{"compound": "trigonal Pb2(BO3)Br", "space_group": "P321", "system": "F_O defect", "method": "r²SCAN with HSE06 band edges", "remark": "further charges may be stable", "0–0 transition energy for hole capture starting from charge state -1 [eV]": 3.29, "reorganisation energy λ for hole capture by a centre of charge -1 [eV]": 2.01, "photoluminescence peak energy for radiative recombination of a valence-band hole with the defect in charge state -1 [eV]": 1.28, "spectral width of the emission at room temperature (h⁺ capture, initial q = -1) [eV]": 0.83}
{"compound": "tetragonal Cu2InBSe4", "space_group": "I-4", "system": "Se_In defect", "method": "r²SCAN with HSE06 band edges", "0–0 transition energy for hole capture starting from charge state -1 [eV]": 0.92, "reorganisation energy λ for hole capture by a centre of charge -1 [eV]": 0.31, "avg. phonon energy (h⁺ capture at q = -1) [meV]": 7, "lower bound on the Huang–Rhys factor S for hole capture in charge state -1": 42.5, "classical energy barrier for hole capture by multiphonon emission at charge -1 [eV]": 0.30, "photoluminescence peak energy for radiative recombination of a valence-band hole with the defect in charge state -1 [eV]": 0.61}
{"compound": "rhombohedral CdSnF6", "space_group": "R-3", "system": "Al_Sn defect", "method": "r²SCAN with HSE06 band edges", "remark": "further charges may be stable", "ZPL energy for electron capture by the 0 charge state [eV]": 3.18, "lattice reorganization energy λ (e⁻ capture, initial q = 0) [eV]": 2.30, "average phonon energy ⟨ħω⟩ for electron trapping at a defect of charge 0 [meV]": 52, "HR factor S, lower limit (e⁻ capture, charge state 0)": 44.3, "classical ΔE_b for nonradiative electron capture at charge 0 [eV]": 0.09}
{"compound": "Ag2InAlO4", "space_group": "P-3m1", "system": "Al vacancy", "method": "r²SCAN with HSE06 band edges", "remark": "further charges may be stable", "ZPL energy for electron capture by the -2 charge state [eV]": 0.65, "lattice reorganization energy λ (e⁻ capture, initial q = -2) [eV]": 0.43, "average phonon energy ⟨ħω⟩ for electron trapping at a defect of charge -2 [meV]": 60, "HR factor S, lower limit (e⁻ capture, charge state -2)": 7.2, "classical ΔE_b for nonradiative electron capture at charge -2 [eV]": 0.03}